{"formula": "tetragonal CdMnP", "sg": "P4/nmm, tetragonal", "xc": "MACE-MPA-0 (machine-learned potential)", "remark": "doubtful: it relaxed to a cell whose proportions differ from the given one's by over 8%", "bulk modulus B [GPa]": 74}